First-principles data

Rb3Bi2(PO4)3 in C2/c; DFT (r2SCAN); electron polaron level below the CBM 3.14 eV; electron self-trapping energy 1.36 eV; self-trapping energy of a metal- or metalloid-centered electron polaron 1.36 eV